Calculated properties

crystal & symmetry & case & theory & remark & result \\
\hline
dissociation of adsorbed SiCl$_{3}$N(CH$_{3}$)$_{2}$ into SiCl$_{2}$N(CH$_{3}$)$_{2}$* and Cl* on Si-terminated TaSi$_{2}$(10$\bar{1}$2) & - & - & rev-vdW-DF2 & - & Si–Cl distance in the transition state, breaking bond 2.15 Å; modulus of the imaginary harmonic frequency of the transition structure on a rigid slab 55 cm^-1; net charge on the adsorbate at the saddle point (Bader partitioning) -0.46 e; ZPE difference between transition state and initial state -0.01 eV \\
amorphous mixed oxide of indium, gallium and zinc in the atomic proportions 3:2:1 & - & O atom (neighbours Zn at 1.98 Å (which has 4 O), In at 2.11 Å (6 O), In at 2.11 Å (6 O), In at 2.54 Å (7 O); 2.55 Å from the defect) at interstitial H (charge 0; as H on metal; nearest metals Zn at 1.7 Å, Zn at 2.3 Å, Ga at 2.9 Å, Ga at 3.2 Å and Ga at 3.3 Å) & r²SCAN & a learned potential made the glass; the structure isn't a minimum in HSE06; this form is never the stable one in HSE06 & ¹⁷O isotropic hfcc -53.0 MHz; smallest-magnitude principal value of the ¹⁷O hyperfine tensor -34.8 MHz; intermediate-magnitude principal value of the ¹⁷O hyperfine tensor -35.0 MHz; largest-magnitude principal component of the oxygen-17 hyperfine interaction -89.3 MHz \\
water-solvated Si(SiH$_{3}$)$_{2}$F-SiH$_{3}$ & - & bond at the dash intact, prior to any attack & B3LYP-D4/C-PCM & - & internuclear distance of the scissile Si–Si bond to the leaving group 2.353 Å \\
zinc-blende SiGe & - & C interstitial defect (C$_\text{i}$), an ordered alloy, charge -1, Cs symmetry, local vibrational mode: the 3rd highest of 3, mostly of atoms other than the defect's C & PBEsol at r²SCAN's lattice & - & harmonic wavenumber for a supercell of 64 lattice sites with single-k-point sampling 475 cm^-1 \\
gas-phase dissociative electron attachment e⁻ + MoCl(NMe2) → MoCl⁻ + NMe2 & - & - & PBE0-D3(BJ)//ωB97X-D3(BJ) & not checked against measurements; a ground state's spin is unsure & reaction threshold energy from thermochemistry at 0 K 1.78 eV \\
hydroxylated m-ZrO$_{2}$($\bar{1}$11), bridging OH coverage 4.5 nm⁻² & - & reaction [C4H8O]H* + HfCl4 → [C4H8O]HfCl3* + HCl at a full inhibitor layer of butanal (bound by butanal + H* → C4H9O*; 3.0 per nm²), less one molecule per cell,, cell footprint 1.33 nm², gas pressure set to 10 Pa & transition-state theory on optB88-vdW//r²SCAN+rVV10 & not checked against measurements; an unconfirmed saddle; with estimated vibrations & log10[k(250 °C)/s⁻¹] for the adsorbed precursor state reacting -8.1 \\
atomic O adsorbed on chlorinated α-Al2O3(0001), with 5.1 terminal Cl and 5.1 bridging OH per nm² & - & coverage 0.73 per nm² & ωB97M-V//r²SCAN+rVV10 & not checked against measurements; at best metastable, as a reacted form is lower in r2SCAN+rVV10; a bond of the surface opens & energy of adsorption, negative when adsorption is favorable -1.60 eV; E$_{ads}$ (vs. ½ O$_{2}$) 1.07 eV \\
neutral complex [AuBr$_{3}$(H$_{2}$O)] in water & - & sq. planar, 2S + 1 = 1 & B3LYP-D4/C-PCM with 12 explicit outer waters & - & mean Au–Br bond distance 2.466 Å; d$_{avg}$(Au–OH₂) 2.076 Å; number of hydrogen bonds donated to outer-sphere water molecules 2; total number of HBs accepted from the outer solvating waters 3 \\
B1 MgO & - & Ag interstitial defect (Ag$_\text{i}$), minimum-energy geometry along the jump path & r²SCAN & a rival form or path lies close; not checked against measurements & relaxation volume (charge state +1, electron reservoir at the VBM) 32.1 Å^3; relaxation volume at charge +1, Fermi level at the bottom of the conduction band 41.9 Å^3 \\
H-terminated Ge(100)-(2×1) (one H per dimer atom) & - & etch step (*Ge)2(*GeH)GeH + HF(g) + H2O(g) → (*Ge)2GeHF + *GeH2 + H2O(g) (HF breaking the Ge-Ge dimer bond, with H2O as the proton's relay), lateral cell size: 1.28 nm² & r²SCAN+rVV10 & not checked against measurements & co-adsorption energy of the two reactant molecules (negative if bound) -0.76 eV; reaction energy ΔE$_{r}$ (free reactants → free products) -0.34 eV; ΔE (separated reactants → adsorbed products) -0.71 eV; desorption energy E$_{des}$ of the volatile product 0.36 eV \\
amorphous SiO$_{2}$ surface bearing 4.1 OH per square nanometer & - & etch step (*O)3SiF + HBr(g) → (*O)2SiBrF + *OH (HBr breaking the Si-O back bond), Si center, neighbors before reaction F (1.56 Å), O (1.61 Å), O (1.62 Å) and O (1.63 Å), scission of the 1.63 Å bond, 1.45 nm² cell & r²SCAN+rVV10 & not checked against measurements; one patch of a glass that a learned potential made; one site of one small amorphous model; the surface is metastable, as it has a lower form & initial-state adsorption energy E$_{ad}$ (negative for binding) -0.54 eV; reaction energy from separated reactants to product -0.86 eV; reaction energy ΔE at the best site identified (product minus isolated reactants) -0.92 eV \\
the aqueous conversion of [SnCl2(OH)3(H2O)]⁻ (octahedral, singlet) to [SnCl2(OH)3]⁻ (trigonal bipyramidal, singlet) & - & balanced by liquid water & ωB97M-V/SMD//B3LYP-D4 with no outer waters & not checked against measurements & ΔG°(25 °C) -0.9 kJ/mol \\
gas-phase ion-pair formation e⁻ + W(CO)4(SMe2) → W(CO)4⁻ + Me2S⁺ + e⁻ & - & - & ωB97M-V//ωB97X-D3(BJ) & not checked against measurements & reaction threshold energy from thermochemistry at 0 K 8.39 eV \\
(110) face of bare tungsten & - & ordered monolayer of the carboxylic acid C11H5F17O2 (R-COOH → RCOO* + ½ H2, R = 1H,1H,2H,2H-perfluorodecyl), molecules packed at 3.54 per nm², 1 to a cell & rev-vdW-DF2 & not checked against measurements & Φ$_{bare}$ 5.07 eV \\
cyclo-[C(C(C)(CH$_{3}$))CHCHC(CH)CHCH] on Ru(10$\bar{1}$1) & - & - & rev-vdW-DF2 & this method missed its lab check & formation energy w.r.t. CH$_{4}$(g) + H$_{2}$(g) 7.28 eV \\
bare TiSi$_{2}$(001) (C54 phase) vs OH-terminated amorphous HfO$_{2}$ (6.7 groups/nm²) & - & initial uptake of MoO2Cl2 after the inhibitor acetylacetone (enol) (100 Pa; a layer with a one-molecule gap in each cell wherever it stays), partial pressure of the precursor: 10 Pa & transition-state theory on rev-vdW-DF2//r²SCAN+rVV10 (no better than guessing on published processes) & this method missed its lab check on sticking probabilities; first steps on ideal surfaces, not a film's selectivity; one patch of a glass that a learned potential made; the slab has a lower form; this approach missed its lab check on selectivity; uptake on HfO2 is rough; uptake on TiSi2(001) may be too high & log₁₀ of the uptake-rate ratio of TiSi$_{2}$(001) to HfO$_{2}$ at 250 °C 0.9 \\
(110) twin boundary in MnP-type NiSi with interstitial carbon & - & solute coverage 1.47 atoms/nm² & r²SCAN + Landauer transport & this method missed its lab check on pure metals' clean boundaries & ΔRA relative to the clean boundary 0.46 fΩ m²; RA product 1.63 fΩ m²; average electron reflection coefficient 49.6 %; ballistic Landauer conductance per unit area 0.3052 ×10¹⁵ S/m² \\
neutral aqueous hydrolysis of Ge(OGeH$_{3}$)(OH)$_{2}$–OGeH$_{3}$ (a cluster mimicking GeO$_{2}$) at the Ge–O bond & - & alternative associative route rather than the lowest found, in neat water with 3 additional explicit waters & ωB97M-V/SMD//B3LYP-D4 & this method missed its lab check & overall free-energy barrier ΔG‡ (25 °C, largest climb from the reactants or any earlier minimum) 68.1 kJ/mol \\
γ-InSe & R3m & S on Se's site, on the 3a site with 3 In neighbours at a mean 2.65 Å & HSE06 & - & single stable charge state of the dopant 0.00 e \\
the reaction CoH(PF3)* → CoH* + PF3* on Si-terminated CoSi2(111) & - & - & harmonic transition-state theory on optB88-vdW//rev-vdW-DF2 & the same calculation in rev-vdW-DF2 missed its lab check on barriers; the barrier may be too low, as DFT didn't follow the whole path & 200 °C forward rate constant, log10(k/s⁻¹) -1.1; 300 °C forward rate constant, log10(k/s⁻¹) 1.5; 400 °C forward rate constant, log10(k/s⁻¹) 3.4; log10 of the reverse reaction rate per site in s⁻¹ at unit coverages and 300 °C 6.4 \\
Al/Co-terminated CoAl(110) with an adlayer of F atoms & - & periodic surface cell of 0.91 square nanometres & rev-vdW-DF2 & the surface itself rearranges; the program warned about an electronic state & work function at an adsorbate density of 11.0 nm⁻² 5.47 eV; Bader net charge per adsorbed species (mean) at 11.0/nm² -0.87 e; work function at an adsorbate density of 13.2 nm⁻² 5.61 eV; Bader net charge per adsorbed species (mean) at 13.2/nm² -0.86 e \\
bare (100)-oriented silicon surface with asymmetric dimers in a primitive (2×2) pattern & - & Zn atom (in CH3Zn; bonded to C, and to Si of the surface) of reacted ZnMe2 (split into CH3Zn (on Si) and CH3 (on Si)), at a coverage of 0.85/nm² & r²SCAN ΔSCF on r²SCAN+rVV10 geometries & not checked against measurements; other products may be lower & core-level Zn 2p3/2 binding-energy shift (relative to Zn bonded to 2 C in gaseous ZnMe2) -1.32 eV; initial-state part of the Zn 2p3/2 shift (relative to Zn bonded to 2 C in gaseous ZnMe2) 0.90 eV; final-state (screening) part of the Zn 2p3/2 shift (relative to Zn bonded to 2 C in gaseous ZnMe2) -2.22 eV \\
*SiF$_{2}$CH$_{3}$ → *SiFCH$_{3}$ + *F on t-WSi$_{2}$(112) (tetragonal phase, Si-terminated) & - & - & optB88-vdW//rev-vdW-DF2 & the same calculation in rev-vdW-DF2 missed its lab check; no saddle, as the path falls straight to the products & peak energy of the proposed reaction pathway with respect to the adsorbed reactant 0.38 eV \\
half-Heusler MgPdSb & F$\bar{4}$3m & cell and coordinates from the r²SCAN meta-GGA & HSE06 & - & ballistic conductance per unit area across the (001) plane 0.652 ×10¹⁵ S/m²; ballistic conductance per unit area across the (110) plane 0.641 ×10¹⁵ S/m²; ballistic conductance per unit area across the (111) plane 0.675 ×10¹⁵ S/m² \\
wurtzite AlN & P6$_{3}$mc & Ge substituting for N (Ge$_\text{N}$), total magnetic moment 2 μB for q = +1 and 1 μB for q = 0 & HISS & the carrier changes its orbital on the way; from an extrapolated curve; such barriers missed their lab check, and real ones can be far lower & classical hole trapping barrier from configuration-coordinate potential energy curves, defect charge 0 before capture 1.35 eV \\
amorphous In-Ga-Zn oxide (In:Ga:Zn = 1:1:2) & - & O atom (bonded to 1 In and 3 Zn; 3.09 Å from the defect) at interstitial H (charge +1; as a hydroxyl; nearest metals Ga at 2.3 Å, Zn at 2.4 Å, Ga at 2.7 Å, Zn at 2.9 Å and Ga at 3.6 Å) & LAK on r²SCAN geometries & such values missed their lab check; a learned potential made the glass & ¹⁷O C_Q 0.66 MHz \\
α-Ga$_{2}$O$_{3}$ & - & H interstitial defect (H$_\text{i}$) & HSE06 & - & minimum H–O interatomic distance in charge state +1 1.00 Å \\
amorphous InGaZnO4 & - & O atom (bonded to 2 In and 1 Zn at 1.89 to 2.12 Å), defect-free, quenched sample 6 & r²SCAN with semicore states & such values missed their lab check; a learned potential made the glass & ¹⁷O C_Q -3.99 MHz \\
gaseous PtCl2(CO)2 & - & name: dicarbonyldichloroplatinum & ωB97X-D3(BJ) & - & Hirshfeld charge of the platinum atom 0.35 e; charge on each chlorine atom by Hirshfeld partitioning -0.27 e; net Hirshfeld charge of each carbonyl (CO) ligand 0.10 e \\
gaseous CH2FCF2 & - & name: 1,1,2-trifluoroethyl radical & ωB97M-V without VV10//ωB97X-D3(BJ) & - & permanent electric dipole moment 2.10 D \\
strontium- and germanium-codoped wurtzite AlN, with 8.33% and 8.33% of cation sites occupied, respectively & - & cell and ions relaxed to zero stress, single Al$_{40}$Sr$_{4}$Ge$_{4}$N$_{48}$ SQS cell & r²SCAN+rVV10 & - & static dielectric tensor component ε$_{11}$ = ε$_{22}$ at constant strain (3 ∥ c) 8.74; κ$_{33}$ (static, fixed strain) 11.15 \\
Co at the coherent twin boundary of a Σ3 (111)[1$\bar{1}$0] symmetric tilt bicrystal of fcc Cu & - & substitutional solute on the Cu site, 6.02 atoms nm⁻² & r²SCAN + Landauer transport & this method missed its lab check on pure metals' clean boundaries; the solute hardly binds there; the solute's site lies off the boundary plane; the functionals differ widely on the added resistance; what a magnetic solute adds depends strongly on the functional; may not be converged & spin-resolved specific resistance (spin up) 0.0717 fΩ m²; specific resistance, ↓ spin channel only 0.322 fΩ m² \\